First-principles data

amorphous InGaZnO4 (a-InGaZnO4), In atom (bonded to 5 O; 3.25 Å from the defect) at interstitial H (charge -1; as a hydroxyl; nearest metals Ga at 2.4 Å, In at 2.6 Å, Ga at 2.7 Å, Zn at 2.8 Å and In at 3.3 Å) by LAK on r²SCAN geometries (remark: such values missed their lab check, which had only other elements; a learned potential made the glass; it may ionize in a larger cell; metals trap two of the electrons, and in HSE06 such forms are almost never as stable as charge +1) => quadrupole coupling constant C_Q of ¹¹⁵In 139 MHz